Calculated properties

germanium, Ta substitutional, charge -1, 2 unpaired electrons, no free-carrier scattering, 1e20 defects/cm³, 300 K, relaxation-time approximation
functional: PBEsol (partly with r2SCAN force constants) + T-matrix and Boltzmann transport
remark: the same calculation in r2SCAN missed its lab check on dopants that give free carriers; leaves out scattering by the defect's spin or reorientation; from a small supercell, whose images affect the defect strongly; the host's gap nearly or wholly closes in this functional; sensitive to a small gap between the defect's levels
frequency at which the cumulative κ_L reaches 50% of its total: 0.89 THz
Λ_ph at 50% cumulative κ_ph: 720 nm

magnesia, N at an interstitial site, charge -1, no free-carrier scattering, 1e20 defects/cm³, 300 K, relaxation-time approximation
functional: PBEsol (partly with r2SCAN force constants) + T-matrix and Boltzmann transport
remark: the same calculation in r2SCAN missed its lab check on dopants that give free carriers; the defect's scattering is probably a little low; rough, as an atom is too loosely held to be harmonic
frequency at which the cumulative κ_L reaches 50% of its total: 7.1 THz
Λ_ph at 50% cumulative κ_ph: 19 nm

3C-silicon carbide (F-43m), Bi-on-C substitution, charge +1, no free-carrier scattering, 1e20 defects/cm³, 300 K, relaxation-time approximation
functional: PBEsol (partly with r2SCAN force constants) + T-matrix and Boltzmann transport
remark: the same calculation in r2SCAN missed its lab check on dopants that give free carriers; the defect's scattering is probably a little low
frequency at which the cumulative κ_L reaches 50% of its total: 5.9 THz
Λ_ph at 50% cumulative κ_ph: 100 nm

silicon, N substitutional, charge +1, no free-carrier scattering, 1e20 defects/cm³, 300 K, relaxation-time approximation
functional: r2SCAN + T-matrix and Boltzmann transport
remark: this method missed its lab check on dopants that give free carriers
frequency at which the cumulative κ_L reaches 50% of its total: 2.0 THz
Λ_ph at 50% cumulative κ_ph: 990 nm

zinc-blende boron nitride, C-on-B substitution, charge +1, no free-carrier scattering, 1e20 defects/cm³, 300 K, relaxation-time approximation
functional: HSE06 (partly with r2SCAN force constants) + T-matrix and Boltzmann transport
remark: the same calculation in r2SCAN missed its lab check on dopants that give free carriers; the defect's scattering is probably a little low
frequency at which the cumulative κ_L reaches 50% of its total: 10 THz
Λ_ph at 50% cumulative κ_ph: 330 nm

rhombohedral indium gallium zinc oxide (R3m), Li-on-Ga substitution, ordered model, charge -2, no free-carrier scattering, 1e20 defects/cm³, 300 K, relaxation-time approximation
functional: r2SCAN + T-matrix and Boltzmann transport
remark: this method missed its lab check on dopants that give free carriers; the defect's scattering is probably a little low; the real, disordered material conducts heat much less well
frequency at which the cumulative κ_L reaches 50% of its total: 1.5 THz
Λ_ph at 50% cumulative κ_ph: 200 nm

cubic carbon (Fd-3m), Mo substitutional, charge +1, 1 unpaired electron, no free-carrier scattering, 1e20 defects/cm³, 300 K, relaxation-time approximation
functional: PBEsol (partly with r2SCAN force constants) + T-matrix and Boltzmann transport
remark: the same calculation in r2SCAN missed its lab check on dopants that give free carriers; leaves out scattering by the defect's spin or reorientation; rough, as its electronic state depends on the k-points; sensitive to a small gap between the defect's levels
frequency at which the cumulative κ_L reaches 50% of its total: 15 THz
Λ_ph at 50% cumulative κ_ph: 75 nm

gallium(III) arsenide, B-on-Ga substitution, neutral, 1e20 defects/cm³, 300 K, relaxation-time approximation
functional: HSE06 (partly with r2SCAN force constants) + T-matrix and Boltzmann transport
remark: the same calculation in r2SCAN missed its lab check
frequency at which the cumulative κ_L reaches 50% of its total: 1.5 THz
Λ_ph at 50% cumulative κ_ph: 290 nm